DFT results

the reactant complex of the gas-phase oxidative addition Ru(Me-amd)2(CO) + HCl → RuH(Me-amd)2Cl(CO), singlet; Me-amd: N,N'-dimethylacetamidinate | ωB97M-V//ωB97X-D3(BJ) (remark: not checked against measurements) | enthalpy at 298 K relative to the separated reactants: -30.4 kJ/mol
the gas-phase reaction Fe(CO)4(CNMe) → Fe(CO)3(CNMe) + CO, CNMe: methyl isocyanide | CCSD(T)//PBE0-D3(BJ) (remark: a ground state's spin is unsure; a large T1 diagnostic) | bond dissociation enthalpy at 298 K: 180.7 kJ/mol
gas-phase reaction TiI4 + H2 → TiHI3 + HI | ωB97M-V//PBE0-D3(BJ) (remark: not checked against measurements) | reaction enthalpy at 298 K: 144.7 kJ/mol | Gibbs energy of reaction at 298 K and 1 bar: 129 kJ/mol | Gibbs energy of reaction at 500 K and 1 bar: 118 kJ/mol | Gibbs energy of reaction at 700 K and 1 bar: 106 kJ/mol
hydrogen-terminated Si(001)-2×1 surface, reaction SnCl4(g) + H* → SnCl3* + HCl(g) (exchange with a surface group; the two bonds swap partners) at a surface Si atom, A = 2.36 nm² per surface cell | RPBE//r²SCAN+rVV10 (remark: not checked against measurements; other bonds change too) | reaction energy (from the separated reactants to the separated products): 0.20 eV | reaction energy (from the separated reactants to the adsorbed products, before desorption): 0.28 eV | desorption energy of the gaseous product: -0.08 eV
bixbyite In2O3 [Ia-3, No. 206], Zn replacing In (Zn_In), In site with C2 symmetry, charge state -1, free-carrier scattering neglected, defect concentration 1 × 10²⁰ cm⁻³ | PBEsol (partly with r²SCAN force constants) + T-matrix and Boltzmann transport (remark: the same calculation in r2SCAN missed its lab check on dopants that give free carriers) | lattice thermal conductivity at 300 K (with only the defect's mass change): 12.6 W/(m K)
the reaction SiCl2CH3* → CH3* + SiCl2* on Mo(110) | RPBE//rev-vdW-DF2 (remark: not checked against measurements) | reaction energy (each species adsorbed separately): 0.29 eV
O interstitial in a stack of amorphous Al2O3 between two TaN(001) electrodes, distance to the outermost electrode plane 1.8 Å, interface 2, sheet density 8.0×10¹³ cm⁻² | LAK (remark: one site in one model; not checked against measurements) | formation energy at the electrode's Fermi level (against O2 molecules): -5.51 eV
methylated amorphous SiO2 (a model of SiOCH), with 2.8 Si-CH3 and 1.4 OH per nm², carrying the product of O-H* + MoOF4 → O-MoOF3* + HF, H2 adsorbed, 1.45 nm² cell, gas at 10 Pa | transition-state theory on HSE06-D3(BJ)//r²SCAN+rVV10 (remark: not checked against measurements; one patch of a glass that a learned potential made; the reference surface relaxed to a lower form; the slab may have a lower form) | log10 of the equilibrium fractional coverage by the intact molecule, ignoring reactions (250 °C): -8.5
4H-SiC [P63mc, No. 186], S replacing Si (S_Si), at a cubic (k) Si lattice site, total spin moment 1 μB in the -1 charge state and 0 μB in the -2 charge state | HISS (remark: such barriers missed their lab check, and real ones can be far lower) | classical capture barrier from the configuration-coordinate curves (electron capture at charge -1): 0.03 eV | Marcus capture barrier (electron capture at charge -1): 0.03 eV
beta-Si3N4 [P63/m, No. 176], P replacing Si (P_Si), total spin moment of 1 μB in the 0 charge state and 0 μB in the -1 charge state, with a metastable structure in the 0 charge state | r²SCAN + one-dimensional multiphonon theory with HSE06 coupling (remark: one charge is never the lowest (negative U); it has rearranged away from the named sites; one vibration describes it poorly; near or past the s-wave limit, so it only shows fast capture; such values missed their lab check badly, and real capture can be far faster) | direct multiphonon capture cross-section at 300 K (electron capture at charge 0): 1.9e-13 cm²
gas-phase dissociative electron attachment e⁻ + SbEtCl2 → SbCl2⁻ + C2H5 | ωB97M-V//ωB97X-D3(BJ) (remark: not checked against measurements; a ground state's spin is unsure) | thermochemical threshold energy at 0 K: 0.51 eV
zinc-blende GeSi, B replacing Ge (B_Ge), ordered structure, -1 charge state | HSE06 | on-site force constant of B (in any direction): 13.0 eV/Å²
bare W(110) surface, reaction Ru(EtCp)(NC4H4) → C11H12NRu* + H* (by C-H scission; Ru(EtCp)(NC4H4) = (ethylcyclopentadienyl)(pyrrolyl)ruthenium), A = 1.13 nm² per cell | rev-vdW-DF2//r²SCAN+rVV10 (remark: r2SCAN+rVV10 missed its lab check on barriers) | transition-state energy (relative to the separated reactants): -3.67 eV
MoSi2-type Hf2Cu, r2SCAN-optimized geometry | r²SCAN + Boltzmann transport with a constant mean free path (remark: this method missed its lab check; a component's sign depends on the scattering that is assumed; the bands' parts of the mean Hall coefficient nearly cancel, so unequal scattering could change even its sign) | ordinary weak-field Hall coefficient at 295 K (negative if electron-like) (field along a): 0.324 ×10⁻¹⁰ m³/C | ordinary weak-field Hall coefficient at 295 K (negative if electron-like) (field along c): -0.390 ×10⁻¹⁰ m³/C | ordinary weak-field Hall coefficient at 295 K (negative if electron-like) (averaged over directions): 0.086 ×10⁻¹⁰ m³/C
clean monoclinic ZrO2(-111), ordered monolayer of the alcohol C18H38O (R-OH → RO* + H*, R = octadecyl, H* on a surface anion), coverage 2.25 molecules nm⁻², 1 per surface cell | r²SCAN+rVV10 on rev-vdW-DF2 geometries (remark: this kind of calculation missed its lab check; such changes were mostly too negative) | change in work function on coating (the step in the vacuum level, with no band bending): -0.49 eV
bare Pt(111) surface, reaction SiMe3(NMe2) → SiMe3* + NMe2* (SiMe3(NMe2) = (dimethylamino)trimethylsilane), A = 1.07 nm² per cell | rev-vdW-DF2//r²SCAN+rVV10 (remark: not checked against measurements; its electronic state is in doubt) | reaction energy (from the separated reactants to the adsorbed products, with the surface annealed): -1.42 eV